First-principles data

orthorhombic As2 Cr1 V1 Zr2 (Immm, No. 71)
functional: r²SCAN
crystal density: 7.14 g/cm^3
cohesion energy: 5.09 eV/atom
density of states at the Fermi energy: 0.521 per eV per atom